Simulation summary

At the r²SCAN level, CeGdAs [I4/mmm] shows a V/N of 24.6 Å³/atom.

At the r²SCAN level, ZrTiNi$_{2}$Ge$_{4}$ [P4mm] shows a V/N of 15.3 Å³/atom.

According to r²SCAN, Y$_{6}$Zn$_{2}$S [P2$_{1}$/c] has a V/N of 27.0 Å³/atom.

At the r2SCAN+rVV10 level, GaSiAsSe [P3m1] shows a V/N of 23.8 Å³/atom.

According to r2SCAN+U, NiAlW$_{2}$O$_{8}$ [P1] has a V/N of 10.3 Å³/atom.

According to r²SCAN, Pu$_{2}$Pt [Pnma] has a V/N of 25.5 Å³/atom.

At the r2SCAN+U level, Pu$_{2}$BrF$_{4}$ [R$\bar{3}$m] shows a V/N of 17.4 Å³/atom.

At the r²SCAN level, V$_{4}$Rh$_{4}$Pd$_{5}$ [I4/m] shows a V/N of 14.1 Å³/atom.

According to r²SCAN, CoPdPt [Cmcm] has a V/N of 13.9 Å³/atom.

At the r²SCAN level, Sr4CdZn [P4/mmm] shows a V/N of 39.0 Å³/atom.

According to r2SCAN+rVV10, Cd2Te6Tl3U [C2/m, #12] has a V/N of 32.5 Å³/atom.

According to r²SCAN, Sc$_{4}$PtGa$_{3}$ [P4/mmm] has a V/N of 18.4 Å³/atom.

At the r²SCAN level, ordered Sr$_{0.5}$Ca$_{0.5}$Ga [Amm2] shows a V/N of 28.9 Å³/atom.

According to r²SCAN, LaYRhGe [Amm2] has a V/N of 24.0 Å³/atom.

At the r²SCAN level, CsRbTc$_{2}$O$_{8}$ [R$\bar{3}$m] shows a V/N of 19.8 Å³/atom.

According to r²SCAN, Ca2Mg3Au2Ga [Cm] has a V/N of 22.7 Å³/atom.

According to r²SCAN, RuPtGaAl [Pmmm] has a V/N of 13.8 Å³/atom.

According to r²SCAN, MoRh2Pt [Amm2] has a V/N of 14.4 Å³/atom.

At the r²SCAN level, Fe$_{5}$Pt$_{6}$Cu [Cmmm] shows a V/N of 13.9 Å³/atom.

At the r²SCAN level, Li$_{6}$AgF$_{12}$ [R$\bar{3}$] shows a V/N of 10.3 Å³/atom.

According to r2SCAN+rVV10, MgMnTe2 [R3m] has a V/N of 32.2 Å³/atom.

At the r²SCAN level, YNbGe [I4/mmm] shows a V/N of 21.1 Å³/atom.

According to r²SCAN, CaSc$_{2}$Au$_{4}$In [R$\bar{3}$m] has a V/N of 20.2 Å³/atom.

At the r²SCAN level, VCr4Ga [C2/m] shows a V/N of 13.4 Å³/atom.